| compound | space group | method | result |
|---|---|---|---|
| simple cubic bismuth | - | r2SCAN+rVV10 | formation enthalpy 0.05 eV atom⁻¹ |
| Sr4CaSi2 | Pnma | r2SCAN meta-GGA | ρ_calc 3.06 g/cc; ΔE vs. competing phases 64 meV atom⁻¹; cohesive energy 3.03 eV atom⁻¹; DOS(EF) 0.26 per eV per atom |
| Be4NiO5 | Pmn21 | r2SCAN+U | formation enthalpy -2.62 eV atom⁻¹ |
| Pt2Ga2Te5 | C2/m | r2SCAN+rVV10 | magnetic moment 0.00 Bohr magnetons per atom |
| Zr2(BO4)(PO4) | I-4 | r2SCAN meta-GGA | magnetic moment 0.00 Bohr magnetons per atom |
| Fe2(P2O7)Cl2 | C2 | r2SCAN meta-GGA | shear modulus G 10 GPa; Young's modulus E 24 GPa |
| LiPdAg4 | C2/m | r2SCAN meta-GGA | formation enthalpy -0.14 eV atom⁻¹ |
| CaAl4As4S | P63mc | r2SCAN meta-GGA | formation enthalpy -0.94 eV atom⁻¹ |